Simulation summary

MgZn3O4 in P-43m by rigid-ion Morse (force field) → bulk elastic modulus 143 GPa
Ge3SiSn2 in P3m1, trigonal by MACE-MPA-0 (machine-learned potential) → bulk elastic modulus 58 GPa
CoCu in P6_3/mmc, hexagonal by GGA-PBEsol → bulk elastic modulus 189 GPa
InLi3NaO6V in P1, triclinic by PET-OMAD-S+D3(BJ) (machine-learned potential) → bulk elastic modulus 62 GPa
Ge3N2O3 in Cmcm, orthorhombic by MACE-MPA-0+D3(BJ) (machine-learned potential) → bulk elastic modulus 153 GPa
AlInO3 in R3c, rhombohedral by SevenNet-l3i5 (machine-learned potential) → bulk elastic modulus 167 GPa
cubic F3KMn by PET-OMat-S+D3(BJ) (machine-learned potential) → bulk elastic modulus 65 GPa [experimental value: bulk modulus = 64.89 GPa (perovskite, single crystal, 298 K, adiabatic, ultrasonic pulse)]
Li2Si3Zn in P3m1, trigonal by MACE-MPA-0 (machine-learned potential) → bulk elastic modulus 69 GPa
N2SiZn in R3m, rhombohedral by MACE-MPA-0 (machine-learned potential) → bulk elastic modulus 163 GPa
CNNbTa in Pmm2, orthorhombic by PET-MAD-S 1.6 (machine-learned potential) → bulk elastic modulus 258 GPa
monoclinic AlNbO4 by MACE-MPA-0 (machine-learned potential) → bulk elastic modulus 162 GPa
Mn3Co2IrGe6 in Cmmm by MACE-MPA-0 (machine-learned potential) → bulk elastic modulus 141 GPa
L12-ordered CuPt3 by revPBE → bulk elastic modulus 203 GPa
CuAu-ordered AlGaN2 in P-4m2 by GGA-PBEsol → bulk elastic modulus 195 GPa
WMo2Si6 in C222 by PET-OMAD-S (machine-learned potential) → bulk elastic modulus 206 GPa
Al2Ga9InS9Se3 in P31m, trigonal by MACE-MPA-0+D3(BJ) (machine-learned potential) → bulk elastic modulus 37 GPa
Ag2AuInO2 in P2_1/m, monoclinic by SevenNet-0 (machine-learned potential) → bulk elastic modulus 46 GPa
α-Ge by AM05 → bulk elastic modulus 66 GPa [experimental value: bulk modulus = 75 GPa (4-coordinated)]
HfTa2Nb2C5 in Imm2 by PET-OMAD-S (machine-learned potential) → bulk elastic modulus 278 GPa
AgInBr4 in P21/c by PET-OMat-S+D3(BJ) (machine-learned potential) → bulk elastic modulus 27 GPa
B8N5P3 in Cm, monoclinic by SevenNet-l3i5 (machine-learned potential) (remark: doubtful: it relaxed to a cell whose proportions differ from the given one's by over 8%) → bulk elastic modulus 215 GPa
SSe2Te3Zn6 in P31m, trigonal by GGA-PBEsol → bulk elastic modulus 57 GPa
Mo2P4TaW in Pmm2, orthorhombic by PET-OMAD-S (machine-learned potential) → bulk elastic modulus 219 GPa
InGaS2 in P63mc by DFT-LDA → bulk elastic modulus 37 GPa